formula	space group	case	functional	calculated energy band gap [eV]
GaBiV2O8	P-1, #2	lattice fixed to that of InGaV2O8	hybrid DFT (HSE06)	2.24
SO4	C2/c, #15	-	rVV10	0.00